hydrogen interstitial near the heterointerface of an amorphous Al2O3 film on amorphous SiO2, 3.5 Å deep in the amorphous SiO2 measured from interface #2, number of bonds: 1 to O for charge +1 e, 2 to Al for charge -1 e by HISS (remark: one site in one model; not converged with the cell's size; its depth differs with its charge; the same calculation in HSE06 missed its lab check) -> (+1/-1) charge transition level above the VBM of amorphous Al2O3 4.37 eV
bare TiN(100), reaction MoO2Cl2 → MoO2Cl2* (between the inhibitors) at a full inhibitor layer of aniline (bound by aniline → C6H6N* + ½ H2; 4.5 per nm²), 1.78 nm² cell by rev-vdW-DF2//r²SCAN+rVV10 (remark: not checked against measurements; its electronic state is in doubt; the top may be a constrained point on the way into the layer) -> activation barrier relative to the adsorbed state 1.31 eV
aqueous cleavage of the Ge-Si bond of Ge(OSiH3)2(SiH3)-SiH3 (a cluster model of SiGe under its native oxide) by water, pure water, 3 explicit water molecules added, direct reaction, no adduct formed by ωB97M-V/C-PCM//B3LYP-D4 (remark: this method missed its lab check; ωB97M-V's barriers for Ge and SiGe are far above those from measured etch rates) -> overall free-energy barrier ΔG‡ (25 °C, largest climb from the reactants or any earlier minimum) 171.1 kJ mol⁻¹, log10 of the Eyring rate constant per bond (s⁻¹) in pure water at 25 °C -17.2
bond scission of adsorbed CH3CH that gives CH3* and CH* on the Si-terminated (10-12) surface of TaSi2 by r²SCAN+rVV10//rev-vdW-DF2 (remark: the same calculation in rev-vdW-DF2 missed its lab check) -> barrier height from the adsorbed reactant to the transition state 1.77 eV
V_OH defect (one H inside an O vacancy) in amorphous In2O3 by HISS (remark: a learned potential made the glass; not checked against measurements; only 7 of 21 sites gave a value; leaves out levels buried in the valence band; some of its traps are shallow in r2SCAN, and may ionise in a larger cell) -> site-to-site standard deviation of the filled Kohn-Sham defect level, q = -1 0.41 eV
polar orthorhombic (Pca21) Hf0.75Zr0.25O2, stress-free, one quasi-random Hf24Zr8O64 cell by r²SCAN -> mean static k value at fixed strain 22.6, clamped static relative permittivity along a (long axis) 19.8, ε22^S (static) 24.7, static dielectric constant along the polar c axis at fixed strain 23.2
surface dissociation step B2(ad) → 2 B(ad) on rhodium(211) by r²SCAN+rVV10//rev-vdW-DF2 (remark: the same calculation in rev-vdW-DF2 missed its lab check; the slab's lower magnetic state isn't used) -> barrier height from the adsorbed reactant to the transition state 0.47 eV
hydrogen interstitial defect in amorphous In-Ga-Zn oxide of metal composition In:Ga:Zn = 2:3:1, charge: -1, geometry: hydroxyl, O–Ga: 1.85 Å, O–Zn: 2.11 Å, H to next O: 2.02 Å by r²SCAN (remark: a learned potential made the glass; this method's wavenumbers just missed their lab check) -> O-H stretching frequency in the harmonic approximation 3463 cm-1, O–H bond length 0.980 angstrom, net atomic charge of H from Bader analysis 0.60 e
substitutional nitrogen impurity (N_O) in amorphous In-Ga-Zn-O of composition In:Ga:Zn = 4:1:1, at an O site with original In–O bond lengths of 2.08, 2.12 and 2.13 Å by r²SCAN (remark: a learned potential made the glass; not checked against measurements, and a related check on crystals missed; one site in one model; in a larger cell the conduction band may take its electrons) -> ε(1+/1-) − Ev 1.09 eV
amorphous indium-gallium oxide (1:1 In:Ga), Ga atom (bonded to 5 O; 3.24 Å from the defect) at an O vacancy holding one H (charge -1; as H on metal; the missing O was bonded to 3 In; nearest metals In at 1.7 Å, In at 1.9 Å, In at 2.4 Å, Ga at 3.4 Å and In at 3.4 Å) by r²SCAN (remark: such values missed their lab check; a learned potential made the glass; metals trap two of the electrons, and in HSE06 such forms are almost never as stable as charge +1) -> ⁷¹Ga quadrupolar coupling constant C_Q 18.2 MHz, quadrupolar asymmetry 0.73
amorphous HfO2 with 6.7 OH per nm², reaction [C4H10N]* + Hf(NMe2)4 → NMe2* + [C4H10N]Hf(NMe2)3 (Hf(NMe2)4 = tetrakis(dimethylamido)hafnium) at a full inhibitor layer of butylamine (bound by BuNH2 + OH* → C4H10N* + H2O; 4.2 per nm²), less one molecule per cell,, 1.19 nm² cell by HSE06-D3(BJ)//r²SCAN+rVV10 (remark: not checked against measurements; one patch of a glass that a learned potential made) -> reaction energy from the separated reactants to the separated products 0.42 eV
splitting of surface-bound HF into fluorine and hydrogen adatoms on the (110) face of molybdenum precovered with 10.7 oxygen atoms per square nanometer, in-plane cell area 1.12 nm² by optB88-vdW//rev-vdW-DF2 (remark: the same calculation in rev-vdW-DF2 missed its lab check on clean surfaces' barriers; the layer has a lower arrangement that the search missed) -> barrier height from the adsorbed reactant to the transition state 0.80 eV, apparent activation energy relative to the gas-phase reactant 0.36 eV, change in transition-state energy from the clean surface, with both energies relative to the gas 0.57 eV